First-principles data

Task: estimate the PBEsol result for the band of the O-H stretch of weakly hydrogen-bonded OH bonded to three La (the higher in wavenumber of 2 such; 2 modes per cell) at the reacting site before the step O-H* + HfCl4 → O-HfCl3* + HCl on hydroxylated hexagonal La2O3(0001) at a coverage of 10.0 OH per nm² (slab model with a cell area of 1.2 nm²) (remark: such values missed their lab check in r2SCAN+rVV10; one of several forms of this termination).
Answer: harmonic wavenumber (intensity-weighted mean) 3480 cm-1